Formula, Symmetry, Method, Result, experiment
Ba10Ag9Te15, Cm, r2SCAN, density 5.81 g/cm³; energy above competing phases 43 meV/atom; cohesive energy 3.62 eV/atom; states at Fermi level 0.28 per eV per atom, -
tetragonal potassium antimony hexafluoride, P4_2/mcm, r2SCAN, density 3.43 g/cm³; energy above competing phases -241 meV/atom; cohesive energy 3.82 eV/atom, "KSbF6 (cubic, Ia-3): density = 3.457 g/cm³"
Gd2V2O2Se3, C2/m, r2SCAN, density 6.91 g/cm³; energy above competing phases 67 meV/atom; cohesive energy 5.66 eV/atom, -
Y5ZrAl3Si6, Imm2, r2SCAN, density 4.40 g/cm³; energy above competing phases 5 meV/atom; cohesive energy 5.11 eV/atom; states at Fermi level 0.31 per eV per atom, -
MgIn4Te4, R-3m, r²SCAN+rVV10, density 5.70 g/cm³; energy above competing phases 78 meV/atom; cohesive energy 2.94 eV/atom; states at Fermi level 0.09 per eV per atom, -
HfTa8Al, C2/m, r2SCAN, density 15.11 g/cm³; energy above competing phases 94 meV/atom; cohesive energy 7.38 eV/atom; states at Fermi level 1.19 per eV per atom, -
Tl3Ni2F7, Cmmm, r²SCAN+U+rVV10, density 8.02 g/cm³; energy above competing phases 7 meV/atom, -
K2GaAlO4, C2, r2SCAN, density 2.78 g/cm³; energy above competing phases 181 meV/atom; cohesive energy 4.67 eV/atom, -
Fe2VAl, P4/mmm, r²SCANh, density 6.16 g/cm³; energy above competing phases 85 meV/atom, -
Sc4As3Te, Pm-3m, r²SCAN+rVV10, density 5.14 g/cm³; energy above competing phases 89 meV/atom; cohesive energy 5.07 eV/atom; states at Fermi level 0.24 per eV per atom, -
TaAgAl, P2/m, r2SCAN, density 10.41 g/cm³; energy above competing phases 97 meV/atom; cohesive energy 4.93 eV/atom; states at Fermi level 0.45 per eV per atom, -
Ba3PN, Pnma, r2SCAN, density 5.18 g/cm³; energy above competing phases 20 meV/atom; cohesive energy 3.78 eV/atom, -
Zr2TeI2, P63/mmc, rev-vdW-DF2, density 6.69 g/cm³; energy above competing phases 8 meV/atom; states at Fermi level 0.12 per eV per atom, -
Hf2N2Te, P4_2/nmc, r2SCAN, density 8.88 g/cm³; energy above competing phases -44 meV/atom; cohesive energy 6.57 eV/atom, -
CdInPSe, R3m, r²SCAN+rVV10, density 5.22 g/cm³; energy above competing phases 18 meV/atom; cohesive energy 3.08 eV/atom, -
BaSrCa3V3O13, P-3, r²SCAN+U, density 3.80 g/cm³; energy above competing phases 42 meV/atom, -
CsBa2La11Cu20Au4, R-3m, PBEsol, density 7.49 g/cm³; energy above competing phases 27 meV/atom; states at Fermi level 0.69 per eV per atom, -
MoTc2Ge, Fm-3m, r2SCAN, density 10.50 g/cm³; energy above competing phases 21 meV/atom; cohesive energy 5.60 eV/atom; states at Fermi level 0.48 per eV per atom, -
Ti3Sn2C2, R-3m, r2SCAN, density 6.48 g/cm³; cohesive energy 5.78 eV/atom; states at Fermi level 0.327 per eV per atom, -
Sc7TiAs8, Fm-3m, r2SCAN, density 4.99 g/cm³; energy above competing phases 15 meV/atom; cohesive energy 5.00 eV/atom; states at Fermi level 0.20 per eV per atom, -
RaNbO3, Amm2, r²SCAN+rVV10, density 8.49 g/cm³; energy above competing phases 40 meV/atom; cohesive energy 6.45 eV/atom; states at Fermi level 0.26 per eV per atom, -
TiNiCuSn, F-43m, r2SCAN, density 8.30 g/cm³; energy above competing phases 159 meV/atom; cohesive energy 4.40 eV/atom; states at Fermi level 0.48 per eV per atom, -
WSi2N4, P6_3/mmc, r²SCAN+rVV10, density 6.89 g/cm³; energy above competing phases -78 meV/atom; cohesive energy 6.48 eV/atom, -
La6Rh5, Pnnm, r2SCAN, density 7.54 g/cm³; energy above competing phases 0 meV/atom; cohesive energy 5.38 eV/atom; states at Fermi level 0.46 per eV per atom, -
Mg4Ag11Be, Amm2, r2SCAN, density 7.91 g/cm³; energy above competing phases 58 meV/atom; cohesive energy 2.71 eV/atom; states at Fermi level 0.24 per eV per atom, -
Ta35AgTe5Se5, P4, r²SCAN+rVV10, density 13.50 g/cm³; energy above competing phases 42 meV/atom; cohesive energy 7.20 eV/atom; states at Fermi level 0.66 per eV per atom, -
Ca3AgSi3, C2/m, r2SCAN, density 3.29 g/cm³; energy above competing phases 13 meV/atom; cohesive energy 3.83 eV/atom; states at Fermi level 0.27 per eV per atom, -
Cu2HgTeI2, P3_1, r²SCAN+rVV10, density 6.63 g/cm³; energy above competing phases 48 meV/atom; cohesive energy 2.56 eV/atom, -
TiNiGe, Pnma, r2SCAN, density 7.24 g/cm³; energy above competing phases 48 meV/atom; cohesive energy 5.11 eV/atom; states at Fermi level 0.12 per eV per atom, "density = 7.11 g/cm³ (NiTiSi type, 293 K, X-ray density, X-ray diffraction)"
Li3InGa2O6, C2/m, r²SCAN+rVV10, density 5.45 g/cm³; energy above competing phases 39 meV/atom; cohesive energy 4.68 eV/atom, -
TaSi4, C222, r2SCAN, density 6.55 g/cm³; cohesive energy 5.26 eV/atom; states at Fermi level 0.346 per eV per atom, -
Pt4AgSn5, Cmcm, r2SCAN, density 11.82 g/cm³; energy above competing phases 40 meV/atom; cohesive energy 4.65 eV/atom; states at Fermi level 0.33 per eV per atom, -